SevenNet-l3i5 (machine-learned potential) run on Ir5Cu (#123) finished: volume per atom = 14.0 Å³/atom
DFT (r2SCAN) run on LaPdInGa2 (#44), biaxially strained by +4.5% in the (100) plane finished: computed energy gap = 0.00 eV